First-principles data

PBEsol predicts that Au₇PtTi (space group No. 44) (remark: doubtful: it relaxed to a cell whose proportions differ from the given one's by over 8%) has an electronic density of states near the Fermi level (within about 0.2 eV) of 0.790 states/eV per atom, a G_VRH of 18.80 GPa, an aggregate Young's modulus Y (VRH) of 54.46 GPa, a νH of 0.448, a polycrystalline longitudinal sound velocity of 3.334 km/s and a S-wave velocity of the polycrystalline material of 1.022 km/s.
HSE06 gives SbBSe (space group No. 166) (ε_biax = +4.5% in the (0001) plane) an electronic density of states near the Fermi level (within about 0.2 eV) of 0.116 states/eV per atom.
r2SCAN predicts that BaAuAg (space group C2/m) has an electronic density of states near the Fermi level (within about 0.2 eV) of 0.381 states/eV per atom.
r2SCAN gives Ti2NbTe4 (space group C2/m) (remark: doubtful: the cells may be in different spin or electronic states, so their differences needn't come from the stated change) an electronic density of states near the Fermi level (within about 0.2 eV) of 0.616 states/eV per atom, a DOS spin polarization near EF of 22.91 % and a highest spin magnetic moment among all atomic sites of 0.859 μB.
MGGAC gives PtAg₉ (space group No. 47) (remark: doubtful: the k-mesh, or the interpolation on it, may be too coarse) an electronic density of states near the Fermi level (within about 0.2 eV) of 0.295 states/eV per atom.
LDA predicts that ZrS (space group No. 129) (ε_biax = +1.5% in the (110) plane) has an electronic density of states near the Fermi level (within about 0.2 eV) of 0.739 states/eV per atom and a mean magnitude of the group velocity on the Fermi surface of 4.330 10⁵ m/s.
LDA predicts that SnGaIrCa (space group No. 36) (under 2 GPa) has an electronic density of states near the Fermi level (within about 0.2 eV) of 0.481 states/eV per atom.
optB88-vdW gives V2NbGa2 (space group P4/mbm) an electronic density of states near the Fermi level (within about 0.2 eV) of 0.543 states/eV per atom.